Computed values

When a neutral Li interstitial in ZrSn3S7Se (P3m1) (36-atom cell, from the pure elements) is calculated with DFT-LDA (remark: doubtful: it includes the strain energy of another functional's geometry), the defect formation energy is -1.84 eV.

We ran DFT (PBEsol) on a neutral Fe self-interstitial in BaFeS2O8 (P-3) (36-atom simulation cell, with respect to the elemental phases) and found that its defect formation energy is 3.07 eV.

We ran hybrid DFT (HSE06) on a neutral S vacancy in Sc8InS4 (I4/m) (26-atom simulation cell, with respect to the elemental phases) (remark: doubtful: it includes the strain energy of another functional's geometry) and found that its defect formation energy is 4.35 eV.

We ran DFT (PBEsol) on a neutral V-on-Ti antisite in TiV5Sb2 (P-4m2) (32-atom cell, from the pure elements) and found that its defect formation energy is 0.09 eV.

We ran DFT (PBEsol) on a neutral O vacancy in HCuOF (P21/c) (32-atom cell, from the pure elements) and found that its defect formation energy is 2.84 eV.

We ran DFT (r2SCAN) on the neutral B interstitial in Au2Ag3 (C2/m) (30-atom supercell, Ag-rich conditions) and found that its defect formation energy is 2.08 eV.

When the neutral O interstitial in Sr3Au4Cu2 (C2/m) (27-atom simulation cell, with respect to the elemental phases) is calculated with DFT-LDA (remark: doubtful: it includes the strain energy of another functional's geometry), the defect formation energy is -3.45 eV.

We ran DFT (r2SCAN) on the neutral Cu interstitial in LaAuO3 (P21/m) (30-atom simulation cell, with respect to the elemental phases) and found that its defect formation energy is 1.89 eV.

We ran DFT (r2SCAN) on neutral Cu on the Ni site in NiCu (P63/mmc) (36-atom supercell, Cu-rich conditions) and found that its defect formation energy is -0.17 eV.

When a neutral N vacancy in V4CP2N (P-3m1) (32-atom cell, from the pure elements) is calculated with DFT (PBEsol), the defect formation energy is 1.83 eV.

We ran r²SCAN+rVV10 on a neutral Co vacancy (next to 11 Co and 1 Ge) in Co8Ge (I4/mmm) (27-atom supercell, Ge-rich conditions) and found that its defect formation energy is 1.65 eV.

When the neutral C interstitial in Cu6BiO8 (Fm-3m) (30-atom simulation cell, with respect to the elemental phases) is calculated with DFT-LDA (remark: doubtful: it includes the strain energy of another functional's geometry), the defect formation energy is 1.21 eV.

When neutral As on the P site in ordered InP0.25As0.75 (Pmn21) (32-atom simulation cell, with respect to the elemental phases) is calculated with DFT (r2SCAN), the defect formation energy is -0.04 eV.

When a neutral Sn vacancy (next to 3 Se) in ordered Sn0.375Ge0.625Se0.625Te0.375 (Pm) (32-atom simulation cell, with respect to the elemental phases) is calculated with rVV10, the defect formation energy is 1.93 eV.

When neutral Te on the In site (site 2 of 2) in BiIn2SbTe6 (Cm) (30-atom simulation cell, with respect to the elemental phases) is calculated with r²SCAN+rVV10+SOC (remark: doubtful: it includes the strain energy of another functional's geometry), the defect formation energy is 1.53 eV.

We ran DFT (PBEsol) on neutral Pd on the Au site in LaPdAuSn2 (P-1) (30-atom simulation cell, with respect to the elemental phases) and found that its defect formation energy is -0.38 eV.

When a neutral Te vacancy (6-fold site) in BaCaZnTe3 (Cmcm) (36-atom cell, from the pure elements) is calculated with r²SCAN+D3(BJ)-ATM+SOC (remark: doubtful: it includes the strain energy of another functional's geometry), the defect formation energy is 3.45 eV.

We ran DFT (r2SCAN) on the neutral Li interstitial in Na2NiH4 (I4/mmm) (35-atom simulation cell, with respect to the elemental phases) and found that its defect formation energy is 1.39 eV.

When a neutral Sc vacancy (site 1 of 2) in Sc3Hf2ZrN6 (C2/m) (36-atom simulation cell, with respect to the elemental phases) is calculated with PET-OMat-S (machine-learned potential), the defect formation energy is 3.73 eV.

When the neutral C interstitial in BaGe3 (I4/mmm) (32-atom simulation cell, with respect to the elemental phases) is calculated with SG4 (remark: doubtful: it includes the strain energy of another functional's geometry), the defect formation energy is 2.34 eV.

When the neutral Li interstitial in ordered TaPtSe2.5Te1.5 (P3m1) (36-atom simulation cell, with respect to the elemental phases) is calculated with r²SCAN+D3(BJ), the defect formation energy is -1.34 eV.

When a neutral N vacancy (site 2 of 6) in ordered Ga3.5Al0.5N3P (Cm) (32-atom simulation cell, with respect to the elemental phases) is calculated with DFT (PBEsol), the defect formation energy is 3.88 eV.

We ran BLYP on neutral Ga on the Mg site (site 4 of 5) in Mg14GaSn (P4/mmm) (32-atom simulation cell, with respect to the elemental phases) (remark: doubtful: it includes the strain energy of another functional's geometry) and found that its defect formation energy is -0.23 eV.

We ran vdW-DF on a neutral O vacancy (site 5 of 5) in H4MnPO5F (P-1) (24-atom simulation cell, with respect to the elemental phases) (remark: doubtful: it includes the strain energy of another functional's geometry) and found that its defect formation energy is 3.76 eV.

When neutral Al on the As site (site 2 of 2) in GaAl2N2As (P1) (24-atom simulation cell, with respect to the elemental phases) is calculated with optB88-vdW (remark: doubtful: it includes the strain energy of another functional's geometry), the defect formation energy is 2.59 eV.

We ran MACE-MPA-0 (machine-learned potential) on a neutral Al-on-Au antisite (12-fold site) in Au4Ag3Al (P4/mmm) (32-atom cell, from the pure elements) and found that its defect formation energy is -0.28 eV.

When neutral La on the Zr site in LaZrAs (P4/nmm) (24-atom simulation cell, with respect to the elemental phases) is calculated with PET-OMAD-S (machine-learned potential), the defect formation energy is 0.82 eV.

When a neutral Ni vacancy in Hf2NiSi2 (C2/m) (30-atom simulation cell, with respect to the elemental phases) is calculated with PET-OMat-S (machine-learned potential), the defect formation energy is 2.02 eV.

We ran DFT (PBEsol) on a neutral Ca vacancy in CaMg2Rh (Pnma) (32-atom simulation cell, with respect to the elemental phases) and found that its defect formation energy is 2.23 eV.

When a neutral S vacancy (site 2 of 9) in a sheet of HfSn4S9Se (30-atom simulation cell, with respect to the elemental phases) is calculated with hybrid DFT (HSE06), the defect formation energy is 1.78 eV.

We ran SevenNet-l3i5 (machine-learned potential) on the neutral O interstitial in Mg4AuSn (R-3m) (24-atom simulation cell, with respect to the elemental phases) and found that its defect formation energy is -3.01 eV.

We ran hybrid DFT (HSE06) on a neutral Si vacancy (4-fold site) in YIrPtSi2 (P4/nmm) (40-atom simulation cell, with respect to the elemental phases) (remark: doubtful: it includes the strain energy of another functional's geometry) and found that its defect formation energy is 1.56 eV.